When Zr4CoAg (space group P4/mmm) is calculated with PBEsol, the lattice parameter a is 3.195 Å, the length of lattice vector c is 11.22 Å, the theoretical density is 7.709 g/cc, the average nearest-neighbor distance is 2.866 Å and the shortest nearest-neighbor distance is 2.741 Å.
When a neutral Cu vacancy (site 5 of 5) in Cu14ZnIn (space group P4/mmm) (32-atom cell) is calculated with HISS, the mean density of states in a window of roughly ±0.4 eV centred on EF is 0.217 states/eV per atom.
When V2Ru(10-11) (space group P-3m1) (t_film = 10.7 Å) is calculated with r2SCAN+D3(BJ), the electron work function is 3.94 eV.
We ran MS1 on Pt3Ag5 (space group R-3m) and found that its mean density of states in a window of roughly ±0.4 eV centred on EF is 0.434 states/eV per atom.
We ran r²SCAN on Ta3NbP8 (space group P1) and found that its formation energy per atom is -0.75 eV/atom.
When Co2GaGe2(0001) (space group P-3m1) (t_film = 9.4 Å) is calculated with r²SCAN, the surface energy per unit area is 1.17 J/m2.
We ran PBEsol on Zr substituting for Ti (ZrTi) (site 2 of 4) in Ti7CuAl6 (space group P2/m) (1-in-14 replacement) and found that its mean density of states in a window of roughly ±0.4 eV centred on EF is 0.910 states/eV per atom.
When BrI (space group Cmcm) is calculated with r2SCAN+D3(BJ), the directional harmonic mean hole mass ⟨1/mh*⟩⁻¹ is 1.328 m0, the shear modulus (VRH average) is 4.94 GPa, the Young's modulus E in the Hill approximation is 12.73 GPa and the ν (Hill average) is 0.288.
When Ge substituting for In (GeIn) in BaCa2Mg2In2 (space group R-3m) (1-in-8 replacement) is calculated with vdW-DF-C09, the mean density of states in a window of roughly ±0.4 eV centred on EF is 0.543 states/eV per atom.
We ran HSE06 on a neutral vacancy on the Sr sublattice (VSr) (site 1 of 2) in LiSr3Ru2O9 (space group P-3) (45-atom simulation cell) and found that its mean density of states in a window of roughly ±0.4 eV centred on EF is 0.384 states/eV per atom.
We ran PET-OMat-S (machine-learned potential) on the (110) surface of SrGeN2 (space group I-42d) (6.0 Å film) and found that its surface energy per unit area is 0.95 J/m2.
We ran r²SCAN on LiYS2 (space group I4_1/amd) and found that its computed maximum gap around the Fermi energy is 2.422 eV and its computed E_gap (HOMO-LUMO) is 2.422 eV.
We ran PBEsol on HfMo11Ge4 (space group Cc) (long dopant–dopant distance) (remark: doubtful) and found that its pair interaction energy E_int (negative values indicate attraction) is 0.076 eV.
When As substituting for Se (AsSe) in AgAlGeSe4 (space group I-4) (1-in-20 replacement) is calculated with PBEsol, the energy of substitution is 1.58 eV.
We ran r2SCAN+SOC on a neutral vacancy on the Sb sublattice (VSb) (site 1 of 3) in Sr2PtNi3Sb4 (space group P-4m2) (30-atom simulation cell) and found that its mean density of states in a window of roughly ±0.4 eV centred on EF is 0.568 states/eV per atom.
When VFe4Al3 (space group P4/mmm) is calculated with MS-B86bl, the mean density of states in a window of roughly ±0.4 eV centred on EF is 0.678 states/eV per atom and the highest spin moment of any atom is 0.616 μ_B.
When ZrCu2Si2 (space group I4/mmm) is calculated with r2SCAN+SOC (remark: doubtful: it includes the strain energy of another functional's geometry), the formation energy per atom is -0.50 eV/atom.
We ran r²SCAN on Fe substituting for Pt (FePt) in MoPt2-type WPt2 (1-in-18 replacement) and found that its mean density of states in a window of roughly ±0.4 eV centred on EF is 0.511 states/eV per atom, its degree of spin polarisation around EF is -6.70 %, its net magnetic moment of the simulation cell (spin only) is 1.88 μ_B and its highest spin moment of any atom is 2.619 μ_B.
When As substituting for S (AsS) in a sheet of YZnPS (1-in-8 replacement) is calculated with r2SCAN+D3(BJ)-ATM (remark: doubtful), the IP is 6.16 eV.
We ran r²SCAN on Ag substituting for Pt (AgPt) (site 1 of 3) in Ba2Pt4Ga3Sb (space group C222) (1-in-12 replacement) and found that its mean density of states in a window of roughly ±0.4 eV centred on EF is 0.382 states/eV per atom.
When In substituting for Cu (site 1 of 2) in Cu2ZnGeTe4 (space group I-4) (1 in 10) is calculated with r2SCAN+SOC, the computed E_gap (HOMO-LUMO) is 0.000 eV.
We ran WC on CuAlSeTe(0 1 0) (space group Cc) (t_film = 16.3 Å) and found that its conduction band minimum below the vacuum level is 3.70 eV.
We ran r²SCAN on Sc2IrAl (space group P4/mmm) and found that its formation energy per atom is -0.83 eV/atom.
We ran r2SCAN+D4 on neutral interstitial Sb (Sb_i) in In7AlAs3Sb5 (space group P3m1) (48-atom simulation cell) (remark: doubtful) and found that its net magnetic moment of the simulation cell (spin only) is 0.469 μ_B and its highest spin moment of any atom is 0.090 μ_B.
We ran r²SCAN on Ga4Si2SeS (space group I-4) and found that its bulk modulus B is 66 GPa.
We ran PBEsol+SOC on MnIr5(0 1 0) (space group Cmmm) (t_film = 11.4 Å) and found that its surface energy per unit area is 3.05 J/m2.
When the (100) surface of CoPt2Ni4 (space group C2/m) (8.4 Å film) is calculated with r²SCAN, the mean density of states in a window of roughly ±0.2 eV centred on EF is 0.934 states/eV per atom, the degree of spin polarisation around EF is -67.65 % and the highest spin moment of any atom is 2.065 μ_B.
When Fe substituting for Ni (FeNi) in MgNi2P2 (space group I4/mmm) (1-in-10 replacement) is calculated with PET-OMat-S (machine-learned potential), the energy of substitution is -0.01 eV.
When the (100) surface of In3Ga2P5 (space group C2) (9.0 Å film) is calculated with PBEsol, the surface energy per unit area is 1.07 J/m2.
We ran LDA on a neutral Cl interstitial in RbNiInCl6 (space group P312) (27-atom cell) and found that its computed E_gap (HOMO-LUMO) is 0.000 eV.
We ran PBEsol on α-NaVO3(0 0 1) (t_film = 11.1 Å) and found that its conduction band minimum below the vacuum level is 3.88 eV.
When Hf4AlP(1 0 1) (space group P4/mcc) (t_film = 8.2 Å) is calculated with PBEsol, the mean density of states in a window of roughly ±0.2 eV centred on EF is 0.839 states/eV per atom.